Simulation summary

Al–Ru pair (neutral atoms, isolated), minimum-energy electronic state among those found / scalar-relativistic r2SCAN / E(HOMO) at a distance of 0.5 Å -4.39 eV / E(HOMO) at a distance of 0.6 Å -4.49 eV / E(HOMO) at a distance of 0.7 Å -4.40 eV / E(HOMO) at a distance of 0.8 Å -3.91 eV / E(HOMO) at a distance of 0.9 Å -3.64 eV / E(HOMO) at a distance of 1 Å -3.66 eV
amorphous Si3N4 surface with 4.3 NH2 nm⁻² and 4.3 NH nm⁻², reaction [C5H7O2]* + MoO2Br2 → Br* + [C5H7O2]MoO2Br at a full inhibitor layer of acetylacetone (enol) (bound by Hacac + NH2* → C5H7O2* + NH3; 3.4 per nm²), slab cell with a surface area of 1.16 nm² / HSE06-D3(BJ)//r2SCAN+rVV10 (remark: not checked against measurements; a higher saddle may lie on the way; its edge-sharing tetrahedra may be unusually reactive; one patch of a glass that a learned potential made; the slab has a lower form) / transition-state energy relative to the separated reactants 2.59 eV / activation energy from the adsorbed state 3.61 eV
bare β-Ga2O3(010), top Ga atom (originally bonded to 3 O) carrying 3 Cl and 2 py (the surface has 3 H on its O atoms; py = pyridine), 1.37 nm² cell / r2SCAN+rVV10 (remark: a state may be metastable; crowded by its periodic images; the surface is metastable, as it has a lower form) / Bader charge on Ga 1.81 e / summed ligand Bader charge -1.64 e / distance the Ga atom is displaced outwards 2.43 Å / length of the shortest bond between Ga and a surface atom 1.91 Å / no. of Ga-surface bonds left 1
otherwise clean GaN(10-10), with one Al atom in the nearest like top site that isn't bonded to the site, reaction CH3* + H* → CH4(g) (recombinative desorption) at two bonded surface atoms (Ga-CH3 and N-H), lateral cell area of 1.32 nm² / r2SCAN+rVV10 / ΔE_ZPE of activation -0.15 eV / zero-point energy correction to the reaction energy to the separated products -0.08 eV
I atom adsorbed on the Ru(0001) surface / rev-vdW-DF2 (remark: this method missed its lab check) / adsorption energy E_ads (negative = bound) -3.70 eV / formation energy w.r.t. HI(g) + H2(g) -2.57 eV
monoclinic HfO2, Ag-on-Hf substitution (Ag_Hf), charge-state-specific ground-state geometry / hybrid DFT (HSE06) (remark: not checked against measurements) / charge-state -2 relaxation volume, Fermi level pinned to the valence band edge 7.2 Å^3 / relaxation volume of the defect with charge -2, electron chemical potential at the CBM 7.0 Å^3
wurtzite GaN, (0001) film at +1% biaxial strain, lowest unconstrained path found for polarization reversal in 48 formula units / r2SCAN+rVV10 (remark: not checked against measurements) / polarization switching barrier 121.4 meV per formula unit
OH/H-terminated Si(100)-(2×1) (one of each per dimer, all OH on the same side of the dimer row), reaction O-H* + HfCl4 → O-HfCl3* + HCl, supercell area 1.18 nm², p_gas = 10 Pa / transition-state theory on r2SCAN+rVV10 (remark: this method missed its lab check on sticking probabilities) / E_a(from adsorbed state, 250 °C) in the Arrhenius rate law 0.57 eV / log10 of the forward prefactor in s⁻¹ at 250 °C, with the adsorbed state as the initial state 12.5 / decadic logarithm of the rate coefficient in s⁻¹ for reaction out of the adsorbed state at 250 °C 7.0 / common logarithm of the rate coefficient for the reverse process (per second) at 250 °C 11.4 / base-10 logarithm of the reactive sticking coefficient, 250 °C -0.1
amorphous Ta2O5 with 4.7 OH/nm², reaction [C6H6N]* + Ru(tmm)(CO)3 → [C6H6N]Ru(tmm)(CO)2* + CO (Ru(tmm)(CO)3 = tricarbonyl(trimethylenemethane)ruthenium) at a full inhibitor layer of aniline (bound by aniline + OH* → C6H6N* + H2O; 3.9 per nm²), less one molecule per cell,, supercell area 1.27 nm², p_gas = 10 Pa / transition-state theory on rev-vdW-DF2//r2SCAN+rVV10 (remark: not checked against measurements; from a constrained structure, not a true saddle; one patch of a glass that a learned potential made; the slab has a lower form; with estimated vibrations) / log10 of the site-normalized net reaction rate in s⁻¹ at 150 °C, with competing channels neglected -24.9 / log10 of the site-normalized net reaction rate in s⁻¹ at 250 °C, with competing channels neglected -20.4 / log10 of the site-normalized net reaction rate in s⁻¹ at 350 °C, with competing channels neglected -17.4
perovskite-type SrTiO3 in which zirconium replaces 1 of the titanium atoms in 4 formula units, (001) layer strained to match LaNiO3 in plane, space group P4, pseudocubic setting with a ≤ b / DFT-PBEsol (remark: not checked against measurements; for one orientation of the dopants; the cell is polar, so this may be a frozen ferroelectric's response; omits the quantum motion that keeps real SrTiO3 non-polar; includes local shifts around the defects) / ionic contribution to the polarization based on formal charges 16.8 μC/cm²
antipolar Pbca-Hf0.5Zr0.5O2 with 6.25% of the host cations replaced by lanthanum and 1.56% of the oxygen sites left vacant to compensate, in-plane lattice fixed to the polar phase's (001) plane at +2% biaxial strain, most stable orientation of this phase, one Hf15Zr15La2O63 special quasirandom structure / DFT (LDA) (remark: not checked against measurements) / relative energy with respect to the ferroelectric Pca2_1 film -20.7 meV per formula unit
a-InGaZnO4 (cooling rate 3 K/ps), O atom (bonded to 2 In, 1 Ga and 1 Zn; 3.50 Å from the defect) at an O vacancy (charge +2; the missing O was bonded to 2 Ga and 1 Zn; nearest metals Ga at 1.9 Å, Ga at 2.0 Å, Zn at 2.7 Å, Zn at 2.8 Å and Zn at 3.2 Å) / LAK on r2SCAN geometries (remark: such values missed their lab check; a learned potential made the glass; the sign means little, as η is near 1) / ¹⁷O C_Q -2.23 MHz
polar orthorhombic ZrO2 (space group Pca2_1) with 6.25% of the cations replaced by Y and 3.12% of the anions replaced by F, stress-free, one SQS (Zr30Y2O62F2), homogeneous switching, polar layers become spacers and spacers become polar / r2SCAN+rVV10 (remark: not checked against measurements) / polarization switching barrier 57.0 meV per formula unit / energy offset of the reversed-polarization state from the starting state, without dopant migration 34.8 meV per formula unit / half of the polarisation reversal 2P_s along the c-axis 50.6 μC/cm²
a C dangling bond (backed by three Si) near the interface of SiO2 on the polar faces of 4H-SiC, 0.9 Å into the 4H-SiC from interface 2, the C face, (000-1), of 4H-SiC against SiO2 / TASK (remark: one site in one model; the same calculation in HSE06 failed its lab check) / thermodynamic charge-state transition energy (0/-1) measured from the valence band top of 4H-SiC 1.44 eV
alpha-quartz SiO2, Si vacancy (V_Si), spin state with total moment 0 μB for defect charge -2 and 1 μB for defect charge -3 / DFT (r2SCAN) (remark: a lower electronic state was found; an unsure charge correction; such values missed their lab check) / E_rel (q = -2, from the q = -3 geometry) 2.19 eV
Si–O bond hydrolysis of the low-k SiCOH model cluster Si(CH3)2(OH)-OSiH3 in liquid water, associative pathway in pure water, 3 extra explicit H2O / ωB97M-V/SMD//B3LYP-D4 (remark: this method missed its lab check) / G_rel of the reactant complex (RC) at 25 °C, with the infinitely separated reactants set to zero 17.6 kJ/mol / Gibbs free energy of the intermediate (adduct) relative to the separated reactants at 25 °C 129.3 kJ/mol / ΔG of the product complex vs. separated reactants (25 °C) 28.8 kJ/mol
gas-phase ion-pair formation e⁻ + TaCpCl4 → TaCl4⁺ + Cp⁻ + e⁻ / r2SCAN-D4//ωB97X-D3(BJ) (remark: not checked against measurements) / thermochemical reaction threshold ΔE(0 K) 8.07 eV
monoclinic P21/c Hf0.5Zr0.5O2 with 6.25% cation-site Al doping and 1.56% of O sites vacant for charge compensation, in-plane lattice fixed to the polar phase's (001) plane at 0% biaxial strain, most stable orientation of this phase, one Hf15Zr15Al2O63 special quasirandom structure / DFT (LDA) (remark: not checked against measurements) / relative energy with respect to the ferroelectric Pca2_1 film -29.9 meV per formula unit
non-crystalline In-Zn oxide of metal composition In:Zn = 1:1, Zn atom (bonded to 4 O; 3.53 Å from the defect) at an O vacancy holding two H (charge +2; as one H on metal and a hydroxyl; the missing O was bonded to 2 In and 1 Zn; nearest metals Zn at 1.9 Å, In at 2.0 Å, In at 2.3 Å, In at 3.2 Å and In at 3.4 Å) / LAK on r2SCAN geometries (remark: such values missed their lab check; a learned potential made the glass) / C_Q (e²qQ/h) of ⁶⁷Zn -30.7 MHz
acetylacetonate (acac) adlayer on Rh(111), 1.01 nm² cell, acac: acetylacetonate / rev-vdW-DF2 / surface work function at 1.0 adsorbates/nm² 4.74 eV / average Bader charge per adsorbate at a coverage of 1.0 nm⁻² -0.73 e / surface work function at 2.0 adsorbates/nm² 4.39 eV / average Bader charge per adsorbate at a coverage of 2.0 nm⁻² -0.77 e / surface work function at 3.0 adsorbates/nm² 3.52 eV / average Bader charge per adsorbate at a coverage of 3.0 nm⁻² -0.65 e
atom of aluminum replacing scandium at the coincidence interface joining the (111) face of Al3Sc to the (0001) face of titanium, one antisite atom in 0.87 nm², cells matched 1:4 at the surfaces, in-plane twist 0°, Ti strains -1.6% and -1.6% / RPBE (remark: not checked against measurements; an idealized interface, with no sites tried inside the Ti) / minimum segregation energy over all sites, relative to a substitutional site in bulk Al3Sc (negative if bound) -1.34 eV
Si-O bond scission in Si(OSiH3)2(CH3)-OSiH3 (low-k SiCOH cluster model) by aqueous F⁻ in the presence of NH4⁺, with 3 extra waters treated explicitly, 1 mol L⁻¹ preassembled etchant, via an associative path other than the lowest path identified / r2SCAN-D4/SMD//B3LYP-D4 (remark: this method missed its lab check) / ΔG‡ at 25 °C (maximum rise in G from the reactants or any prior minimum) 82.9 kJ/mol
a-In–Ga–Zn–O with cation ratio In:Ga:Zn = 1:2:1, O atom (bonded to 2 In and 1 Ga at 1.81 to 2.11 Å) (the higher in coupling of 2 such), quenched sample no. 2, free of defects / r2SCAN with semicore states (remark: such values missed their lab check; a learned potential made the glass) / ¹⁷O C_Q 5.52 MHz
an intermediate of the gas-phase abstraction MoO2I2 + SiH3 → MoO2I + SiH3I, doublet, with both the old and the new bonds, off the path / ωB97X-D3(BJ) / Mo–I distance (bond broken in the reaction) 2.73 Å / Mayer bond order (MBO) of the Mo–I bond cleaved during the reaction 0.59 / distance between the Si and I atoms that become bonded in the reaction 2.49 Å / Si–I Mayer BO (bond made in the reaction) 0.95